First-principles data

DFT-HSE06 predicts that Bi_Se in free-standing monolayer 2H-WSe$_{2}$ (remark: such sites, shapes and spins missed their lab check) has a distance from Bi to the nearest W atom, charge state q = +1 of 2.90 Å, an atomic charge of Bi by Bader partitioning, total charge +1 of 0.34 e, a M$_{tot}$ (spin only, q = 0) of 1 μB, a distance from Bi to the nearest W atom, charge state q = 0 of 2.85 Å, an atomic charge of Bi by Bader partitioning, total charge 0 of 0.20 e and a M$_{tot}$ (spin only, q = -1) of 0.0 μB.